| crystal | space group | system | theory | remark | result |
|---|---|---|---|---|---|
| NiCu4ZnSe8 | R3m, rhombohedral | - | PET-OMat-S (machine-learned potential) | - | transverse acoustic velocity v_T in polycrystalline form 1.198 km s⁻¹; θ_D from elastic constants 150.7 K |
| PdPt2IrSi4 | Pm, monoclinic | silicon-site germanium (Ge_Si) (site 4 of 4), 12.5% Ge doping | DFT (PBEsol) | - | electronic density of states near the Fermi level (within about 0.4 eV) 0.238 states/eV per atom |
| Sn7Co5 | I4mm, tetragonal | cobalt-site ruthenium (Ru_Co) (9-fold site), 1 in every 15 substituted | r2SCAN meta-GGA | - | substitution energy -0.24 eV |
| TaNbN2 | P3m1 | - | r2SCAN+SOC | doubtful: it includes the strain energy of another functional's geometry | formation energy -1.27 eV/atom |
| NbS | P-3m1 | Ti substituting for Nb, 1 in 18 | DFT (PBEsol) | - | substitution energy -1.06 eV |
| B2S2O9 | - | sheet | HSE12s | - | computed largest E_g near the Fermi energy 9.553 eV; computed electronic gap between occupied and empty levels 9.553 eV |
| B20 NiSi | P213 | (001) surface, 11.2 Å film | r2SCAN meta-GGA | - | ⟨d_NN⟩ 2.309 angstrom; separation of the film's two opposite outermost atomic planes 9.859 angstrom; minimum nearest-neighbour distance 2.251 angstrom |
| LiBa2AlS4 | P21/m | - | HSE03 | - | computed electronic band gap 3.00 eV |
| Zn2PbSrO2S2 | P3m1, trigonal | - | HSE06 hybrid DFT | - | computed electronic band gap 3.28 eV |
| CoFe2(10-10) slab | P-3m1, trigonal | 6.9 Å thick film | HSE06 hybrid DFT | - | workfunction 4.21 eV |
| W4NbS8Se2 | Cm, monoclinic | neutral tungsten antisite on the selenium site (W_Se) (site 1 of 2), vs. pure elements, 30 atoms/cell | rVV10 | - | E_form 4.80 eV |
| PdNbSi | Pnma, orthorhombic | palladium-site silver (Ag_Pd), 1 in every 8 substituted | HSE06 hybrid DFT | - | electronic density of states near the Fermi level (within about 0.4 eV) 0.393 states/eV per atom |
| Ga5P4Sb | Cm | neutral P vacancy (site 3 of 4), 30-atom cell, from the pure elements | DFT (PBEsol) | doubtful | E_form 3.24 eV |
| VMnRbCl6(11-20) slab | P312, trigonal | 12.6 Å thick film | DFT (PBEsol) | - | electronic density of states near the Fermi level (within about 0.2 eV) 0.579 states/eV per atom; degree of spin polarisation around E_F 100 %; largest local magnetic moment (spin contribution) 4.380 μ_B |
| MgHgSe2 | P21/m | - | DFT-LDA | - | computed largest E_g near the Fermi energy 0.357 eV; computed electronic gap between occupied and empty levels 0.357 eV |
| Al5Ni2PtCo2 | P4mm, tetragonal | neutral aluminum antisite on the nickel site (Al_Ni) (site 1 of 2), vs. pure elements, 40 atoms/cell | DFT-LDA | doubtful: it includes the strain energy of another functional's geometry | E_form 1.94 eV |
| Ge8SSe7 | Pm, monoclinic | selenium-site iodine (I_Se) (site 3 of 5), 1 in every 14 substituted | rVV10 | - | substitution energy 0.56 eV |
| VTi3Si2Ge2 | Pmmm, orthorhombic | neutral vacant titanium site (Va_Ti) (site 3 of 3), simulation box of 32 atoms | r2SCAN meta-GGA | - | average nearest-neighbor outward relaxation at the defect site -0.053 angstrom; displacement d_max of the most displaced host atom 0.096 angstrom |
| Bi2In6Co(10-10) slab | P-62m, hexagonal | 6.9 Å thick film | r2SCAN meta-GGA | doubtful | electronic density of states near the Fermi level (within about 0.2 eV) 0.611 states/eV per atom |
| Zn2Cd2S3Se(11-20) slab | R3m, rhombohedral | 10.0 Å thick film | r2SCAN meta-GGA | - | VBM depth below vacuum 6.11 eV |
| AlGa3P2As2 | Amm2, orthorhombic | - | HSE06 hybrid DFT | - | computed largest E_g near the Fermi energy 1.907 eV; computed electronic gap between occupied and empty levels 1.907 eV |
| Zn2NiSc3 | C2/m, monoclinic | nickel-site iron (Fe_Ni), 1 in every 4 substituted | r2SCAN meta-GGA | - | electronic density of states near the Fermi level (within about 0.4 eV) 0.656 states/eV per atom |
| Ir2HfSc | I4/mmm, tetragonal | - | HSE06 hybrid DFT | - | electronic density of states near the Fermi level (within about 0.2 eV) 0.279 states/eV per atom; ⟨v_F⟩ 7.455 10⁵ m/s |
| In2SeS | P6_3mc, hexagonal | two-dimensional crystal, 2-layer | PBEsol+D3(BJ) | - | computed direct gap E_g,dir 1.207 eV |
| AgPd4(010) slab | Immm, orthorhombic | 7.8 Å thick film | r2SCAN meta-GGA | - | electronic density of states near the Fermi level (within about 0.2 eV) 1.580 states/eV per atom |
| Al6P2As3Sb | Pmm2, orthorhombic | neutral vacant aluminum site (Vac_Al) (site 6 of 6), vs. pure elements, 24 atoms/cell | PBEsol+D3(BJ) | doubtful: it includes the strain energy of another functional's geometry | E_form 2.83 eV |
| SnGe3S2Te2 | Pm, monoclinic | sulfur-site selenium (Se_S) (5-fold site), 1 in every 8 substituted | mBEEF | - | computed largest E_g near the Fermi energy 0.538 eV; computed electronic gap between occupied and empty levels 0.538 eV |
| MgLaPt4Al2 | R-3m | Si substituting for Al, 1 in 8 | DFT (PBEsol) | - | electronic density of states near the Fermi level (within about 0.4 eV) 0.374 states/eV per atom |
| SnLu2GeO7 | Imma, orthorhombic | - | r2SCAN meta-GGA | - | strong optical absorption onset E_onset at 10 μm⁻¹ 5.310 eV; optical reflectivity at a wavelength of 589 nm 11.73 %; optical constant n at 589 nm 2.042; k at 589 nm 0.000; optical constant n at 193 nm 2.454; k at 193 nm 0.352 |
| Zn9CaSr2(100) slab | C2/m, monoclinic | 13.5 Å thick film | DFT (PBEsol) | - | workfunction 2.96 eV |
| Hf6TiC5N2 | Cm | neutral N vacancy (next to 6 Hf), 42-atom cell | HSE03 | - | electronic density of states near the Fermi level (within about 0.4 eV) 0.166 states/eV per atom |
| Zn2CdMgO4 | Cmmm, orthorhombic | oxygen-site nitrogen (N_O) (next to 2 Cd, 2 Mg and 2 Zn), 1 in every 16 substituted | DFT (PBEsol) | - | total spin magnetic moment of the cell 1 μ_B; largest local magnetic moment (spin contribution) 0.439 μ_B |